Calculated properties

Within r2SCAN+U, NaCoF3 (space group Pnma, no. 62) is found to have a density of 3.94 g/cm³ and an energy above competing phases of -6 meV/atom.

Within r2SCAN+U, Co2Si5O12 (space group I222, no. 23) is found to have a calculated band gap of 3.97 eV.

Ca3MgSi2O8 (space group P21/c, no. 14) was studied in r²SCAN, where its energy of formation equals -3.25 eV/atom. Experiment gives Ca3MgSi2O8 (P21/c) a formation enthalpy of -4564.3 kJ/mol (298 K).

Within r2SCAN+U, Fe2O3 (space group Cm) is found to have a net moment of 0.00 μB/atom. In the lab, Fe2O3 (γ, Fd-3m) shows a saturation moment per atom of 0.46 μB (extrapolated to 0 K).